First-principles data

Calculations on a two-dimensional crystal of InSb3Te6 (space group Pm) (2 monolayers) with LDA (remark: doubtful) yield an ionization potential of 4.8 eV.
With PBE, we obtain for the Be2YN2Br (11-20) surface (space group P-6m2) (7.8 Å thick film) (remark: doubtful: the cells may differ in a second way, such as a distortion that only some of them made, so their differences needn't come from the stated change) an ionization potential of 3.6 eV.
With PBEsol, we obtain for a (010)-oriented slab of AuSe (thickness of about 8 Å, with substitution of the outermost Au by Ag) an ionization potential of 4.5 eV.
Calculations on a sheet of WMoTe4 (space group Cm) (1 layer) with RPBE yield an ionization potential of 4.7 eV.
With LAK, we obtain for a two-dimensional crystal of W2Mo2S5Se3 (remark: doubtful) an ionization potential of 5.5 eV.
Calculations on the ZrO2 (100) surface (space group Pca2_1) (10.5 Å thick film) with vdW-DF-cx yield an ionization potential of 7.1 eV.
With HSE06@PBE, we obtain for the layered hexagonal AlN (10-10) surface (5.7 Å thick film) an ionization potential of 5.8 eV. When AlN (P63mc) is measured, the ionisation energy is 9.5 eV (air-exposed epitaxial film, unchanged after sputter and anneal, synchrotron ARUPS).
With r2SCAN, we obtain for a two-dimensional crystal of MoSeTe (space group P-3m1) (4 monolayers) an ionization potential of 5.0 eV.
Calculations on the ScCu3In2O6 (010) surface (space group C2/m) (9.8 Å thick film) with PBEsol yield an ionization potential of 4.5 eV.
Calculations on a (10-10) film of ZnO (about 11 Å thick, with Mg for the outermost Zn) with optB88-vdW yield an ionization potential of 5.3 eV.
Calculations on the MgCdZn2Te4 (010) surface (space group Cm) (6.6 Å thick film) with LAK yield an ionization potential of 5.5 eV.
With r2SCAN, we obtain for a two-dimensional crystal of BiSb3Te6 (space group Cm) (2 monolayers) an ionization potential of 4.8 eV.
Calculations on the rock-salt AgCl (001) surface (space group Fm-3m) (16.8 Å thick film) with HSE06 yield an ionization potential of 6.6 eV. In experiments on AgCl (Fm-3m), the ionisation energy is 7.55 eV (UPS).
With PBE, we obtain for the IrSbTe (100) surface (space group Pca2_1) (12.8 Å thick film) an ionization potential of 4.8 eV.
With PBE, we obtain for the TlBiSeTe (11-20) surface (space group R3m) (4.4 Å thick film) an ionization potential of 4.7 eV.
Calculations on the NaAg2SbS4 (100) surface (space group I-42m) (9.1 Å thick film) with PBE+D3(BJ) yield an ionization potential of 5.3 eV.